(111) face of bare iridium, ordered monolayer of the sulfonic acid C12H26O3S (R-SO3H → RSO3* + ½ H2, R = dodecyl), 5.24 molecules per square nanometre, with 1 in the computational cell by rev-vdW-DF2 (remark: not checked against measurements; a thicker slab probably binds a little more strongly) => reaction energy per molecule (from the uncoated surface and the gas, negative if favourable) -1.69 eV, reaction energy per area (from the uncoated surface and the gas, negative if favourable) -8.8 eV/nm²
bare (10$\bar{1}$0) surface of GaN, ordered monolayer of the phosphonic acid C7H9O3P (R-PO(OH)2 → RPO3H* + H*, R = benzyl, H* on a surface anion), 2.43 molecules per square nanometre, with 2 in the computational cell by r2SCAN+rVV10 on rev-vdW-DF2 geometries (remark: not checked against measurements; protons moved, so the layer isn't quite the equation's product) => reaction energy per molecule (from the uncoated surface and the gas, negative if favourable) -6.18 eV
bare hexagonal La$_2$O$_3$(0001), ordered monolayer of the phosphonic acid C8H19O3P (R-PO(OH)2 → RPO3H* + H*, R = octyl, H* on a surface anion), 3.74 molecules per square nanometre, with 2 in the computational cell by rev-vdW-DF2 (remark: not checked against measurements; protons moved, so the layer isn't quite the equation's product; includes a rearrangement of the surface) => reaction energy per molecule (from the uncoated surface and the gas, negative if favourable) -4.07 eV, reaction energy per area (from the uncoated surface and the gas, negative if favourable) -15.2 eV/nm²
bare RuO2(110), ordered monolayer of the carboxylic acid C5H10O2 (R-COOH → RCOO* + H*, R = butyl, H* on a surface anion), 5.1 molecules per nm², 2 per cell by optB88-vdW on rev-vdW-DF2 geometries (remark: not checked against measurements; r2SCAN+rVV10's magnetism here may be an artefact; not every molecule is bonded to the surface; protons moved, so the layer isn't quite the equation's product; without spin, though the layer may be magnetic) => reaction energy per molecule (from the uncoated surface and the gas, negative if favourable) -2.29 eV
(111) face of bare aluminum, ordered monolayer of the thiol C8H18S (R-SH → RS* + ½ H2, R = octyl), 3.63 molecules per square nanometre, with 1 in the computational cell by BEEF-vdW on rev-vdW-DF2 geometries (remark: not checked against measurements; a thicker slab binds a little more weakly) => reaction energy per molecule (from the uncoated surface and the gas, negative if favourable) -1.60 eV
bare rutile TiO2(110), ordered monolayer of the carboxylic acid C7HF5O2 (R-COOH → RCOO* + H*, R = pentafluorophenyl, H* on a surface anion), 3.49 molecules per nm², 2 per cell by optB88-vdW on rev-vdW-DF2 geometries (remark: not checked against measurements; sensitive to the slab's thickness) => reaction energy per molecule (from the uncoated surface and the gas, negative if favourable) -2.29 eV
bare AlN(10-10), ordered monolayer of the phosphonic acid C11H25O4P (R-PO(OH)2 → RPO3H* + H*, R = 11-hydroxyundecyl, H* on a surface anion), 4.32 molecules per nm², 2 per cell by optB88-vdW on rev-vdW-DF2 geometries (remark: not checked against measurements; protons moved, so the layer isn't quite the equation's product; the molecules pull a cation off the surface, and may etch it) => reaction energy per molecule (from the uncoated surface and the gas, negative if favourable) -7.10 eV
bare NiAl(110), ordered monolayer of the carboxylic acid C3H6O2 (R-COOH → RCOO* + ½ H2, R = ethyl), 4.33 molecules per nm², 1 per cell by r2SCAN+rVV10 on rev-vdW-DF2 geometries (remark: not checked against measurements) => reaction energy per molecule (from the uncoated surface and the gas, negative if favourable) -1.61 eV, work function of the uncoated surface 4.90 eV
bare tetragonal SrTiO3(001), TiO2-ended, ordered monolayer of the phosphonic acid C18H39O3P (R-PO(OH)2 → RPO3H* + H*, R = octadecyl, H* on a surface anion), 4.95 molecules per square nanometre, with 3 in the computational cell by r2SCAN+rVV10 on rev-vdW-DF2 geometries (remark: not checked against measurements) => reaction energy per molecule (from the uncoated surface and the gas, negative if favourable) -4.15 eV
(110) face of bare tantalum, ordered monolayer of the carboxylic acid C19H38O2 (R-COOH → RCOO* + ½ H2, R = octadecyl), 3.72 molecules per square nanometre, with 2 in the computational cell by optB88-vdW on rev-vdW-DF2 geometries (remark: not checked against measurements; a carboxylate has bent over, and binds through its carbon too) => reaction energy per molecule (from the uncoated surface and the gas, negative if favourable) -5.62 eV
OH-terminated 4H-SiC(0001), one OH per outermost Si atom, ordered monolayer of the aminosilane C15H33NSi (O-H* + R-SiMe2(NMe2) → O-SiMe2R* + HNMe2, R = undec-10-enyl), 2.04 molecules per square nanometre, with 1 in the computational cell by optB88-vdW on rev-vdW-DF2 geometries (remark: not checked against measurements; on the hexagonally stacked one of this polytype's two terraces; the reference surface relaxed to a lower form) => reaction energy per molecule (from the uncoated surface and the gas, negative if favourable) -1.36 eV
hydroxylated monoclinic HfO2(-111), with 2.3 terminal OH and 2.3 bridging OH per nm², ordered monolayer of the aminosilane C14H16F17NSi (O-H* + R-SiMe2(NMe2) → O-SiMe2R* + HNMe2, R = 1H,1H,2H,2H-perfluorodecyl), 2.29 molecules per nm², 1 per cell by BEEF-vdW on rev-vdW-DF2 geometries (remark: not checked against measurements) => reaction energy per molecule (from the uncoated surface and the gas, negative if favourable) -1.61 eV
(0001) face of bare ruthenium, ordered monolayer of the phosphonic acid C7H9O3P (R-PO(OH)2 → RPO3H* + ½ H2, R = benzyl), 3.97 molecules per square nanometre, with 2 in the computational cell by rev-vdW-DF2 (remark: not checked against measurements) => reaction energy per molecule (from the uncoated surface and the gas, negative if favourable) -2.46 eV, reaction energy per area (from the uncoated surface and the gas, negative if favourable) -9.8 eV/nm², work function of the uncoated surface 5.39 eV
unpassivated (110) face of rutile-structured GeO$_2$, ordered monolayer of the alcohol C8H18O (R-OH → RO* + H*, R = octyl, H* on a surface anion), 3.74 molecules per square nanometre, with 2 in the computational cell by r2SCAN+rVV10 on rev-vdW-DF2 geometries (remark: not checked against measurements; sensitive to the slab's thickness; protons moved, so the layer isn't quite the equation's product) => reaction energy per molecule (from the uncoated surface and the gas, negative if favourable) -2.23 eV
bare Rh(111), ordered monolayer of the sulfonic acid C18H38O3S (R-SO3H → RSO3* + ½ H2, R = octadecyl), 4.02 molecules per nm², 1 per cell by BEEF-vdW on rev-vdW-DF2 geometries (remark: not checked against measurements) => reaction energy per molecule (from the uncoated surface and the gas, negative if favourable) -1.92 eV, work function of the uncoated surface 5.35 eV
(111) face of bare platinum, ordered monolayer of the carboxylic acid C5H10O2 (R-COOH → RCOO* + ½ H2, R = butyl), 4.28 molecules per square nanometre, with 2 in the computational cell by r2SCAN+rVV10 on rev-vdW-DF2 geometries (remark: not checked against measurements) => reaction energy per molecule (from the uncoated surface and the gas, negative if favourable) -0.80 eV, work function of the uncoated surface 5.84 eV